First-principles data

[SevenNet-0 (machine-learned potential)] Ti2Co3Zn in #164: E_form = -0.42 eV/atom
[PBEsol] L21 ZrPd2In: E_form = -0.73 eV/atom
[HSE06] Tl2HfCl4Br2 in #12: E_form = -1.57 eV/atom
[PET-OMat-S (machine-learned potential)] SnAg3Au3In5 in #156: E_form = -0.08 eV/atom
[SevenNet-l3i5 (machine-learned potential)] SrMgAg4Sn2 in R-3m: E_form = -0.25 eV/atom
[BLYP] Ti3Ag3Pt2 in #166 (remark: doubtful: it includes the strain energy of another functional's geometry): E_form = -0.17 eV/atom
[PET-OMat-S (machine-learned potential)] AgNaIn2Se4 in #121: E_form = -0.61 eV/atom
[MS-B86bl] Zr2NbSb in P4/mmm: E_form = -0.45 eV/atom
[optB88-vdW] C5H13Cl3N2Cd in #4 (remark: doubtful: it includes the strain energy of another functional's geometry): E_form = -0.46 eV/atom
[PET-OMat-S (machine-learned potential)] Sc2Rh4ZnIn in #166: E_form = -0.78 eV/atom
[BLYP] HfFeMg4 in #216 (remark: not the ground state; doubtful: it includes the strain energy of another functional's geometry): E_form = 0.41 eV/atom
[r²SCAN] Al2SiO in #122: E_form = -0.98 eV/atom
[PBEsol] Ba2UMgS6 in Fm-3m: E_form = -1.66 eV/atom
[MS0] PbZn7O8 in P3m1 (remark: doubtful: it includes the strain energy of another functional's geometry): E_form = -1.38 eV/atom
[PBEsol] Cu2GaTiS4 in I-4: E_form = -0.70 eV/atom
[r²SCAN] LuNiC2 in #129: E_form = -0.41 eV/atom
[PBEsol] RePt3 in #194: E_form = 0.02 eV/atom
[PBEsol] MnPt2Co3 in C2/m: E_form = -0.02 eV/atom
[r²SCAN] Ru2CoNiAl4 in #99: E_form = -0.67 eV/atom
[SCAN+rVV10] C6H14Cl4CoSb2 in #14 (remark: doubtful: it includes the strain energy of another functional's geometry): E_form = -0.20 eV/atom
[MS0] ZrTaNbMoS8 in #8 (remark: doubtful: it includes the strain energy of another functional's geometry): E_form = -1.04 eV/atom
[AM05] RePt5 in #189 (remark: doubtful: it includes the strain energy of another functional's geometry): E_form = -0.01 eV/atom
[PBEsol] BaPdSn3 in I4mm: E_form = -0.71 eV/atom
[PET-OMat-S (machine-learned potential)] Mo6W5Ru in #71: E_form = 0.05 eV/atom